Simulation summary

A (100) slab of GdZnAsO (P4/nmm, No. 129) (7.9-Å-thick slab) was studied in DFT (r2SCAN), where its ionization energy equals 3.80 eV. Within BEEF-vdW, a (112̄0) slab of RbCaCl₃ (rubidium calcium chloride) (R3c, No. 161) (3.8-Å-thick slab) is found to have an ionization energy of 6.96 eV. A (010) slab of BaMgSi (Pnma, No. 62) (9.5-Å-thick slab) was studied in DFT (LDA), where its ionization energy equals 3.15 eV. Within mBEEF, the (101) surface of Rb2TeCl6 (I4/m) (17.7 Å film) is found to have an ionization energy of 6.63 eV. Within hybrid DFT (HSE06), a free-standing 2D crystal of HfSn₂PtSe₈ is found to have an ionization energy of 6.30 eV. A (001) slab of BaCrO₄ (barium chromate) (Cmcm, No. 63) (4.0-Å-thick slab) was studied in DFT (r2SCAN), where its ionization energy equals 6.94 eV. Within DFT (LDA), a (001) film of BiAlO3 (about 10 Å thick (on the ordered crystal's own axes)) is found to have an ionization energy of 6.13 eV. The (100) surface of RbK2NbO4 (I-42m) (5.9 Å film) was studied in hybrid DFT (HSE06), where its ionization energy equals 5.41 eV. Within DFT (PBEsol), the (100) surface of AgAlS2 (Pna21) (6.6 Å film) is found to have an ionization energy of 5.51 eV. Within WC, a (010) slab of Cs₂TlAs (P2₁/m, No. 11) (5.0-Å-thick slab) is found to have an ionization energy of 1.51 eV. Within MS0, a free-standing 2D crystal of InGeS₃ (P3̄1m, No. 162) (1L nanosheet) is found to have an ionization energy of 6.57 eV. A (112̄0) slab of KZn₄P₃ (R3̄m, No. 166) (10.0-Å-thick slab) was studied in r²SCAN+rVV10, where its ionization energy equals 4.36 eV.